Simulation summary

In3AlSb4 [Cm], Cm order with 33% unlike pairs by PBEsol -> E − E(Cm order, 42% unlike pairs) 0.606 meV per atom